Computed values

DFT-PBEsol gives InGeSb (space group Cm) a mean bond length between the Sb site and its 13 nearest neighbours of 3.290 Å.